{"compound": "sapphire (aluminium oxide)", "system": "V(Al)-C(Al) complex, charge -1, spin 1/2, about C1 symmetry, nucleus: Al with 6 O at 1.83 to 1.98 Å, 1.93 Å from the atom with the most spin", "method": "r2SCAN on HSE06 geometries", "²⁷Al CQ [MHz]": 7.27, "integrated spin magnetization in the atom's Voronoi volume [electrons]": -0.005}